Computed values

formula; symmetry; system; functional; remark; result; expt.
intermetallic Ba₂Pd₃Au; R3̄m, #166; 197Au nuclear gamma resonance (NGR) spectrum; r2SCAN; -; "QS(Au) -3.71 mm/s; EFG Vzz (Au) -34.9 ×10²¹ V/m²; asymmetry parameter of the electric field gradient at Au 0.00"; -
lithium plutonium tin bromide Li₂PuSnBr₈; P1̄, #2; -; r2SCAN+rVV10; -; calculated electronic band gap Eg with SOC included 0.33 eV; -
PbCuAsS3; Pmn21; on the r2SCAN structure; G0W0@HSE06; -; calculated direct band gap 1.98 eV; band gap 1.33 eV (295 K)
bismuth chromium oxide Bi₆Cr₂O₁₅; Ccc2, #37; -; r2SCAN; -; hole Fröhlich coupling constant 8.81; -
Bi on AlGaSb2(110); -; -; r2SCAN with HSE06 band edges; "this method failed a lab check: a barrier's change between two contacts on one III–V crystal; this method failed a lab check: a barrier's change between two nitrides or other such compounds on Si or Ge"; "n-type SBH 0.58 eV; p-type SBH 0.27 eV"; -
orthorhombic SrZrO₃(010)/PbS(100) interface; -; -; r2SCAN+rVV10 with HSE06 band edges; this method missed its lab check; conduction-band offset (SrZrO₃ minus PbS) 2.02 eV; -
monolayer ZrNCl in contact with Tl(0001); -; -; r2SCAN+rVV10; -; vacuum level with the sheet relative to that without it 1.151 eV; -
Sc2TeS2; Immm; -; r2SCAN+rVV10; -; "elastic compliance constant s11 at T = 0 K 10.7 1/TPa; elastic compliance constant s22 at T = 0 K 7.02 1/TPa; elastic compliance constant s33 at T = 0 K 15.7 1/TPa; elastic compliance constant s12 at T = 0 K -1.33 1/TPa; elastic compliance constant s13 at T = 0 K -3.84 1/TPa; elastic compliance constant s23 at T = 0 K -2.25 1/TPa"; -
BaTi8O16; I-4; -; r2SCAN+U; -; magnetic moment 0.00 μ_B/atom; -
intermetallic VFe₂Pd₆; C2/m, #12; -; r2SCAN + SOC; -; "anisotropy constant K 0.49 MJ/m³; magnetocrystalline anisotropy energy 0.13 meV per magnetic atom; μ₀H_K 2.6 T; hardness parameter κ 1.64; theoretical limit of the magnetic energy product (BH)_max 45 kJ/m³"; -
potassium manganese tungsten oxide K₂MnW₃O₁₂; R3̄m, #166; -; r2SCAN + SOC; -; orbital magnetic moment of manganese with spins along the a axis -0.029 μ_B; -
La2SiO5; C2/c; La and Si on each other's sites, charge: 0; r2SCAN; ends as another defect, in which an exchanged atom lies far from the site that it was given; formation energy of a pair of neighbouring anti-site defects 4.39 eV; -
In₂Cu₂PtIrTi₂; P4̄m2, #115; -; r2SCAN; -; "EFG Vzz (Ir) 1.09 ×10²¹ V/m²; asymmetry parameter of the electric field gradient at Ir 0.00"; -
yttrium manganese cobalt germanide YMnCoGe₂; I4̄m2, #119; -; r2SCAN + SOC; -; "anisotropy constant K 0.51 MJ/m³; magnetocrystalline anisotropy energy 0.13 meV per magnetic atom"; -
K3CuGe4; Pmmn; -; r2SCAN shifted to the HSE06 gap; -; direct optical absorption coefficient α at λ = 589 nm 18 per μm; -
SnAg₂TeS₂; Imm2, #44; -; r2SCAN+rVV10 and r2SCAN; -; hole polaron effective mass 0.34 m0; -